Calculated properties

Within r2SCAN, ordered Hf3Te0.75S0.25 (P1) ((001) biaxial strain, ε = +3.6%) is found to have a longest distance from Hf to its first shell of neighbours of 3.711 Å and a strain normal to the (001) plane of -2.456 %.
HfGeSeTe3 (Cmc2_1) (external pressure of 4 GPa) was studied in r2SCAN+D3(BJ), where its longest distance from Hf to its first shell of neighbours equals 2.954 Å and its change in volume equals -10.60 %.
Within HSE06, hafnium(IV) oxide (Pbcn) (uniaxially strained by -0.75% along [001]) is found to have a longest distance from Hf to its first shell of neighbours of 2.153 Å and a mean transverse strain of 0.206 %.
Co4HfSc3 (Pmmm) ((001) biaxial strain, ε = -1.5%) was studied in PBEsol, where its longest distance from Hf to its first shell of neighbours equals 2.634 Å and its strain normal to the (001) plane equals 1.357 %.
HfScNO2 (I2_12_12_1) ((001) biaxial strain, ε = -1%) was studied in HSE06, where its longest distance from Hf to its first shell of neighbours equals 2.202 Å and its strain normal to the (001) plane equals 0.862 %.
Within r2SCAN, Nb3HfO8 (Pmmm) (-2% uniaxial strain along [100]) is found to have a longest distance from Hf to its first shell of neighbours of 2.066 Å and a mean transverse strain of 0.660 %.
PbHf3O (Cmcm) was studied in r2SCAN, where its longest distance from Hf to its first shell of neighbours equals 2.404 Å.
In2HfBr2I4 (C2/m) (+3% biaxial strain in the (100) plane) was studied in HSE06, where its longest distance from Hf to its first shell of neighbours equals 2.869 Å and its strain normal to the (100) plane equals -1.869 %.